| formula | symmetry | theory | compression modulus [GPa] |
|---|---|---|---|
| hexagonal C2GaV | P6_3mc, No. 186 | MACE-MPA-0 (machine-learned potential) | 168 |